Simulation summary

Cd4AlGa3Bi4Te4 [R3m]; PBEsol; alloy formation enthalpy from the R3m parent compounds CdGaBiTe and CdAlBiTe: 0.678 meV/atom